Computed values

Calculations on CoZnSiO4 (Imma) with GGA-PBEsol yield a formation enthalpy of -1.74 eV/atom.